Simulation summary

compound & symmetry & case & theory & remark & result \\
\hline
SiH(NMe2)3 adsorbed on Si(100)-(2×1), with one F on each dimer atom & - & associative (non-dissociative) adsorption at 0.85 nm⁻² & RPBE-D3//r2SCAN+rVV10 & not checked against measurements & energy of adsorption, negative when adsorption is favorable -0.43 eV \\
a-InZnO (In:Zn = 1:3) & - & O atom (bonded to 1 In and 3 Zn; 3.08 Å from the defect) at an O vacancy with one H 2.5 Å away (charge -1; as H on metal; the missing O was bonded to 1 In and 3 Zn; the metals nearest to the vacant site are Zn at 1.5 Å, Zn at 1.7 Å, In at 2.1 Å, Zn at 2.1 Å and Zn at 3.1 Å) & r²SCAN & not checked against measurements; a learned potential made the glass; it may ionize in a larger cell; metals trap two of the electrons, and in HSE06 such forms are almost never as stable as charge +1; without the cell's charged background, about 0.2 eV higher per unit of positive charge; with the core hole its sign may differ & initial-state O 1s core-level binding energy shift relative to the O average in the defect-free film 0.18 eV; ΔE$_B$(O 1s, initial state) with respect to the same site in the defect-free cell 0.02 eV \\
Au & Fm-3m & isolated [110] nanowire with a diameter of 2.05 nm, made, temperature 300 K, axial current flow, 55 atoms in the 1D unit cell & r²SCAN & not checked against measurements & ballistic Landauer conductance 36.0 G₀; specific ballistic conductance G$_b$/A 0.842 ×10¹⁵ S/m²; ballistic conductance per area normalized to the bulk value 0.933; σ/σ$_{bulk}$ (same constant τ) 0.843 \\
wurtzite InN & P6$_3$mc & $\mathrm{H_{i}}$ defect, in the q = +1 charge state & r2SCAN + T-matrix & not checked against measurements; the defect's scattering is probably a little low; a charged defect's resonance can depend on the cell's size; rough, as an atom is too loosely held to be harmonic & lowest-lying phonon scattering resonance frequency, phase-shift derived, sharp or broad 2.4 THz \\
wz-AlN:Zn,Hf with 16.7% Zn and 16.7% Hf as percentages of all cation sites & - & uniform switching path through layered-hexagonal, (0001) film, ε$_{biax}$ = -3%, one quasirandom Al$_{32}$Zn$_8$Hf$_8$N$_{48}$ cell & r²SCAN & the same calculation in r2SCAN+rVV10 missed its lab check; real films switch at far lower fields & E$_c$ (intrinsic, max. path slope, forward) 46.1 MV/cm; intrinsic coercive field from the maximum slope of the switching path, backward 43.6 MV/cm \\
bare Ag(111) & - & ordered monolayer of the phosphonic acid C12H11O3P (R-PO(OH)2 → RPO3H* + ½ H2, R = biphenyl-4-yl), 3.47 molecules per nm², 1 per cell & rev-vdW-DF2 & not checked against measurements & energy change per molecule on reaction of the gas with the uncoated surface (negative if energy is released) -1.58 eV; areal reaction energy ΔE/A (uncoated surface and gas as reference, ΔE < 0 favorable) -5.5 eV/nm²; bare-substrate work function 4.81 eV \\
GaP(110) clean surface & - & reaction Mg (adatom) + Ga (top layer) → Mg (top layer) + Ga (adatom) (an adatom's exchange into the top layer), cell cross-section 1.25 nm² parallel to the surface & RPBE//r2SCAN+rVV10 & not checked against measurements & reaction energy (ΔE$_{rxn}$) -0.02 eV \\
clean Ge(100)-p(2×2) with buckled dimers & - & surface Ge atom (bonded to 2 Ge, and to O of the adsorbate; 0.2 Å above the adsorbate-free surface's top heavy atom) beside adsorbed atomic O, 0.78 nm⁻² coverage & PBEsol ΔSCF on r2SCAN+rVV10 geometries & a 3p hole stands in for the 3d one; a bond of the surface opens & Ge 3d5/2 binding energy (referenced to the vacuum level of the adsorbate-free surface, calibrated to one measured line) 33.92 eV; Ge 3d5/2 core-level shift with respect to the substrate line 0.09 eV \\
GaN(0001), with NH2 on three in four of the top Ga atoms and NH3 on the rest, after adsorbing 1.0 HCl per nm² & - & 1.05 nm² cell & rev-vdW-DF2//r2SCAN+rVV10 & a rebuilt layer, which a real surface needn't reach; the polar slab has an unscreened field & vacuum-level shift ΔE$_{vac}$ from the unmodified surface, with the slab-interior potential as reference 0.63 eV \\
2H-MoTe$_2$ (P63/mmc) with a substitutional Sn_Mo density of 5.4×10²⁰ cm⁻³ (4.17% of the Mo sublattice) & - & bulk layered structure, periodically repeated neutral impurities, r2SCAN+rVV10 lattice of the pure host, spin-orbit coupling not included & LAK on r2SCAN+rVV10 geometries & not checked against measurements; the valence band edge is ill-defined & shift due to doping of the lowest-energy minority-spin level arising from the splitting of the valence band maximum (VBM) -0.125 eV; minority-spin spectral weight of the lowest VBM sublevel 63 %; energy of the second-lowest minority-spin VBM-derived level relative to the undoped VBM -0.022 eV; spectral weight of the next-to-lowest minority-spin level formed by the splitting of the top of the valence band 23 % \\
additional Cl atom in a-Ru$_{80}$P$_{20}$ & - & one cell, lowest-energy site, Ru neighbor distances 2.30, 2.30, 2.37, 2.37, 2.59, 2.93 Å, no zero-point correction & r²SCAN & not checked against measurements; a learned potential made the glass & solution energy E$_s$ per dissolved atom at the energetically preferred site, from Cl$_2$ gas 2.06 eV \\
Cu & Fm-3m & random substitution of copper by iodine, 2.9 for every 100 atomic sites of the perfect crystal & GGA-PBEsol & - & theoretical density 9.22 g/cm³; volume dilatation referred to a perfect lattice of as many sites (uncertain by no less than 0.5 percentage points) 4.6 % \\
extra O atom at an interstitial site near the amorphous HfO$_2$/amorphous Al$_2$O$_3$ interface & - & 0.9 Å from interface 2 in a-Al$_2$O$_3$, bonded to 2 O for q = +2 and to 2 Al + 2 Hf for q = -2 & r²SCAN & one site in one model; one charge is only metastable; the glass itself may hold the carrier; the defect moves or rebonds away from this site; not converged with the cell's size; its depth differs with its charge; the same calculation in HSE06 missed its lab check & +2/0 CTL referenced to the VBM of amorphous HfO$_2$ -0.02 eV; +1/0 CTL referenced to the VBM of amorphous HfO$_2$ -0.20 eV \\
Si–Cl bond cleavage by F⁻ in Si(SiH$_3$)$_3$–Cl (a cluster model of halogen-etched silicon) in aqueous solution & - & 1 M etchant, 2 more waters treated explicitly, associative channel & DLPNO-CCSD(T)/CBS//B3LYP-D4 plus ωB97M-V/SMD solvation & this method missed its lab check; no saddle was found, so a constrained structure stands in for it & free energy of the second transition state (Si–Cl bond breaking) relative to the isolated reactants at 25 °C -33.3 kJ mol⁻¹ \\
bixbyite Y$_2$O$_3$ & - & $\mathrm{Ca_{Y}}$-$\mathrm{Ca_{Y}}$, charge -1, spin 1/2, on the Y site with 6 O at a mean 2.28 Å and the Y site with 6 O at a mean 2.28 Å, about C1 symmetry, nucleus: Y with 6 O at 2.23 to 2.32 Å, 2.32 Å from the atom with the most spin & DD-PBE0 on HSE06 geometries & this charge is never the stable one; the isotropic part lacks core polarization & isotropic part of the ⁸⁹Y hyperfine tensor 7.22 MHz; Y-89 axial HFCC b (A∥ = a$_{iso}$ + 2b) -0.15 MHz \\
SiH2(NEt2)2 adsorbed on fluorinated bixbyite In2O3(111), with 3.4 bridging F per nm² & - & associative (non-dissociative) adsorption at 0.56 nm⁻² & r2SCAN+rVV10 & at best metastable, as a reacted form is lower in r2SCAN+rVV10; a bond of the surface opens & E$_{def}$(surface) 0.89 eV; E$_{def}$(adsorbate) 2.02 eV; interaction term of the adsorption energy, with adsorbate and surface in their deformed geometries -4.87 eV; dispersion component of the adsorption energy from the nonlocal correlation functional -0.82 eV \\